DFT results

Formula	Space group	Functional	Mean Bader charge (Hg) [e]	Mean Bader charge (Os) [e]	Mean Bader charge (F) [e]
F11HgOs2	#12	r²SCAN	0.93	2.74	-0.58